Simulation summary

Calculations on an ordered monolayer of the carboxylic acid C5H10O2 (R-COOH → RCOO* + ½ H2, R = butyl) on bare (110)-oriented tantalum surface with r2SCAN+rVV10 on rev-vdW-DF2 geometries (remark: not checked against measurements; a small difference, which magnifies errors; at one density or more, a carboxylate has bent over, and binds through its carbon too) yield a reaction energy per added molecule (on going from 3.72 to 4.35 per nm², negative if favourable) of -3.2 eV and a reaction energy per added molecule (on going from 4.35 to 5.21 per nm², negative if favourable) of -2.8 eV.
Calculations on an O atom (bonded to 1 Ga and 3 Zn; 3.04 Å from the defect) at interstitial H (charge +1; as a hydroxyl; nearest metals Zn at 2.3 Å, Ga at 2.6 Å, Ga at 2.7 Å, In at 2.9 Å and Zn at 2.9 Å) in amorphous mixed oxide of indium, gallium and zinc in the atomic proportions 1:1:4 with r2SCAN (remark: such values missed their lab check; a learned potential made the glass) yield a quadrupole coupling C_Q of ¹⁷O of 4.02 MHz and a field-gradient asymmetry η of 0.57.
Calculations on the etch step (*Si)2(*SiI)SiI + H2O(g) → (*Si)2SiI(OH) + *SiHI (H2O breaking the Si-Si dimer bond) on iodine-passivated Si(100)-2×1 surface with one iodine atom on each dimer atom (in-plane cell area of 1.18 nm²) with transition-state theory on HSE06-D3(BJ)//r2SCAN+rVV10 with a ωB97M-V cluster correction (remark: r2SCAN+rVV10 missed its lab check on barriers; a higher saddle may lie on the way; a lower path may exist; includes the strain of a crowded layer) yield a log10 of the rate of crossing the barrier in s⁻¹ (from the gas at 1 Torr, per free site, 25 °C) of -34.4, a log10 of the rate of crossing the barrier in s⁻¹ (from the gas at 1 Torr, per free site, 250 °C) of -18.6, a log10 of the rate of crossing the barrier in s⁻¹ (from the gas at 1 Torr, per free site, 600 °C) of -10.1, a log10 of the rate constant of crossing the barrier in s⁻¹ (from the adsorbed state, 25 °C) of -28.4 and a log10 of the rate constant of crossing the barrier in s⁻¹ (from the adsorbed state, 250 °C) of -11.8.
Calculations on SiGe (F-43m) with Mg on 3.12% of the Si sites (7.3×10²⁰ cm⁻³) (ordered alloy, periodic array of neutral dopants, at the undoped r2SCAN lattice, site symmetry -43m) with r2SCAN (remark: not checked against measurements; the moment in the relaxation may come from a coarse k-mesh) yield a magnetic moment per dopant of 0.30 μB.
Calculations on the etch step (*N)2(*NH)SiF + HF(g) → (*N)(*NH)SiF2 + *NH (HF breaking the Si-N back bond (to *N)) on a-Si3N4 surface at coverages of 4.3 nm⁻² for NH2 and 4.3 nm⁻² for NH (fourfold-coordinated Si, initially 1.61 Å from F and 1.70/1.78/1.82 Å from its N neighbors, 1.78 Å bond dissociates, 1.16 nm² simulation cell) with transition-state theory on RPBE//r2SCAN+rVV10 (remark: r2SCAN+rVV10 missed its lab check on barriers; a higher saddle may lie on the way; its edge-sharing tetrahedra may be unusually reactive; one patch of a glass that a learned potential made; one site of one small amorphous model; the surface is metastable, as it has a lower form) yield a log10 of the rate of crossing the barrier in s⁻¹ (from the gas at 1 Torr, per free site, 250 °C) of -8.5 and a log10 of the rate of crossing the barrier in s⁻¹ (from the gas at 1 Torr, per free site, 600 °C) of -4.2.
Calculations on the intermediate in the aqueous cleavage of the Si-H bond of SiH(OH)2-H by HF2⁻ (3 further explicit waters, etchant at 1 mol/L, associative path; at this point: adduct) with B3LYP-D4/C-PCM yield a Si-H distance (bond to the leaving group) of 1.482 Å, a Si-F distance (new bond) of 1.779 Å and an angle between the new bond and the bond to the leaving group of 90 degrees.
Calculations on RhF6 adsorbed on Al/Rh-terminated RhAl(110) precovered with 5.9 CH3 per nm² (1.01 nm² cell) with RPBE//rev-vdW-DF2 (remark: the same calculation in rev-vdW-DF2 missed its lab check on clean surfaces; a pose with a barely broken bond is lower; an adsorbed state may be short-lived; it may split as it lands) yield an adsorption energy (negative if bound) of -4.83 eV.
Calculations on the reaction Ga(HCOO)2* + F* → Ga vacancy + GaF(HCOO)2(g) at a top Ga atom (originally bonded to 6 F) on GaF3(01-12) surface at a six-coordinate site (cell area 2.01 nm²) with RPBE//r2SCAN+rVV10 (remark: not checked against measurements; a state may be metastable) yield a desorption energy of the etch product of 2.03 eV.
Calculations on N_{i} in ordered Ga0.5Al0.5Sb [P-4m2] (ordered alloy) with r2SCAN+rVV10 (remark: the spin is unsure; a lower state may be missing) yield a unpaired electrons (charge +1) of 0.0, a unpaired electrons (charge 0) of 1, a unpaired electrons (charge -1) of 0.0 and a local moment on the N atom (charge 0, in its PAW sphere) of 0.03 μB.
With PBEsol on HSE06 geometries, we obtain for B_{Mg}-V_{Mg} in MgO (charge 0, spin 1/2, about Cs symmetry, nucleus: Mg with 6 O at 2.00 to 2.23 Å, 2.23 Å from the atom with the most spin) (remark: HSE06, which gave the structure, may spread the hole too far; the isotropic part lacks core polarization) an isotropic ²⁵Mg hyperfine coupling a of 2.78 MHz and an axial ²⁵Mg hyperfine coupling b (A∥ = a + 2b) of -0.43 MHz.
Calculations on bulk wurtzite (P63mc) GaN with r2SCAN+rVV10 (remark: not checked against measurements) yield a volume per cation of 22.79 Å³.
Calculations on Al_{Zn}-V_{Zn} in ZnSe (charge -1, atom: Al with 4 Se at 2.35 to 2.43 Å, part of the defect) with r2SCAN yield a Bader charge of Al (ground state) of 2.16 e.
With r2SCAN on r2SCAN+rVV10 geometries, we obtain for a C atom (in C3H10NOSn; bonded to 3 H and Sn) of the adsorbed product of the step O-SnMe(NMe2)2* + H2O → O-SnMe(NMe2)(OH)* + HNMe2 (earlier: SnMe(NMe2)3 binds at O-H and loses NMe2 as HNMe2) on amorphous InGaZnO4 bearing 6.9 OH groups per square nanometer (surface coverage 0.86 nm⁻²) (remark: one small patch, and a learned potential made the glass; the surface is metastable, as it has a lower form; the product may have lower forms) a Bader charge of C (ground state) of -0.45 e, a Bader charge of C (with the core hole, counting its charge) of -1.22 e and an adsorbate's gain of Bader electrons with the core hole (which overstates the charge transfer) of 0.25.
Calculations on an O atom (bonded to 4 In; 3.94 Å from the defect) at an O vacancy holding two H (charge +2; as one H on metal and a hydroxyl; the missing O was bonded to 3 In and 1 Ga; nearest metals Ga at 2.0 Å, In at 2.1 Å, In at 2.2 Å, In at 2.4 Å and In at 3.6 Å) in a-InGaO (In:Ga = 3:1) with LAK on r2SCAN geometries (remark: such values missed their lab check; a learned potential made the glass) yield a quadrupole coupling C_Q of ¹⁷O of 2.79 MHz.
Calculations on Be on Al's site next to S on N's site in wurtzite AlN [P63mc] (charge +1, spin 1/2, about Cs symmetry, nucleus: N with 4 Al at 1.89 to 1.90 Å, 2.89 Å from the atom with the most spin, mean of 2 alike) with r2SCAN on HSE06 geometries (remark: in a test radical the isotropic part was over 25% off the all-electron value) yield an isotropic ¹⁴N hyperfine coupling a of 4.66 MHz and an axial ¹⁴N hyperfine coupling b (A∥ = a + 2b) of 2.90 MHz.
Calculations on Cr on Zr's site in monoclinic ZrO2 [P21/c] (charge -2, spin 2, about C1 symmetry, nucleus: O with 3 Zr at 2.06 to 2.15 Å, 3.32 Å from the atom with the most spin) with HSE06 yield a net p spin on the atom (in its PAW sphere) of 0.005 electrons.
Calculations on a substrate-free Hf0.5Zr0.5O2 film 8 cation layers thick, cut parallel to the (100) plane of the tetragonal P42/nmc crystal (Miller indices referred to a 3.6 × 3.6 × 5.2 Å cell, alternating Hf and Zr planes, clean surface) with HSE06 on r2SCAN+rVV10 geometries (remark: not checked against measurements; it may have no barrier to the lower form; only metastable; the k-mesh can miss a band edge) yield an electron affinity (mean of both faces) of 2.21 eV.
With r2SCAN+rVV10//rev-vdW-DF2, we obtain for SiH2I2(ads) → SiH2I(ads) + I(ads) on CoSi2(110) with mixed Co/Si termination (remark: the same calculation in rev-vdW-DF2 missed its lab check; it probably has a faster way to split) an activation barrier from the adsorbed reactant of 0.33 eV and an energy of the transition state relative to the gas-phase reactant of -0.73 eV.
Calculations on Zn_{In}-Zr_{In} in bixbyite In2O3 (ground-state structure at each charge state q) with HSEsol (remark: the supercell may bias an open shell's anisotropy; not checked against measurements) yield a lowest principal value of the elastic dipole (positive if it expands the crystal) (charge +1, Fermi level at the valence band top) of -5.7 eV, a middle principal value of the elastic dipole (positive if it expands the crystal) (charge +1, Fermi level at the valence band top) of -3.7 eV and a highest principal value of the elastic dipole (positive if it expands the crystal) (charge +1, Fermi level at the valence band top) of -1.7 eV.
With RPBE//rev-vdW-DF2, we obtain for the bond-breaking step Si2H6* → SiH3SiH2* + H* on iodine-precovered molybdenum (110), 6.2 I nm⁻² (A = 1.12 nm²) (remark: it may split as it lands; the saddle is mainly another motion than the bond's breaking; a reactant or product has no intact minimum; the reactant is unbound in this method, so this means little) an activation barrier from the adsorbed reactant of 0.67 eV.
Calculations on interstitial H (charge -1; 2.3 Å into the Al0.25Ga0.75N from the interface at the Ga face (0001) of GaN; nearest its centre are H at 0.0 Å, Al at 1.8 Å and Ga at 1.8 Å) in a stack of epitaxial Al0.25Ga0.75N constrained to the in-plane lattice of its GaN(0001) substrate with PBEsol on HSE06 geometries (remark: atoms' shifts narrowly missed their lab check; one small model of the interface; the alloy is an ordered stand-in) yield an initial-state Al 2p binding-energy shift caused by the defect (one atom 2.7 Å from the defect's centre) of -0.29 eV, an initial-state Ga 2p binding-energy shift caused by the defect (mean over 3 atoms 3.7 Å from the defect's centre) of -0.42 eV and an initial-state Ga 2p binding-energy shift caused by the defect (one atom 3.8 Å from the defect's centre) of -0.42 eV.
With r2SCAN molecular dynamics, we obtain for the recoil ejection of Ge from the surface of initially bare Ge(100), with buckled dimers (p(2×2)), then modified (added O: 1.6 per nm²) (kick along the outward normal to the Ge atom, which has 3 Ge-Ge and 2 Ge-O bonds to the surface and lies 0.82 Å below the highest atom, 1.28 nm² cell at 0 K, one trajectory after a recoil of 5.984 eV, the departing fragment being the kicked atoms with any ligands that hung on them, less any that have broken away) a magnetic moment within the departing fragment's atomic spheres (at 146.99 fs) of 0.00 μB, a magnetic moment within the departing fragment's atomic spheres (at 197.99 fs) of 0.00 μB and a magnetic moment within the departing fragment's atomic spheres (at 257.98 fs) of 0.00 μB.
With optB86b-vdW on r2SCAN geometries, we obtain for Os_{Ti} in TiC [Fm-3m] (remark: not checked against measurements) a solution energy (against bulk Os and bulk Ti) of 3.15 eV.
Calculations on the reaction H2* → 2 H* on Ru(0001) precovered with 0.6 cymene per nm² (1.59 nm² cell, cymene: p-cymene) with harmonic transition-state theory on rev-vdW-DF2 (remark: this method missed its lab check on clean surfaces' barriers; any barrier to entering the layer is left out) yield a log10 of the reaction probability per collision from the gas (300 °C, if the layer doesn't block it) of 0.0.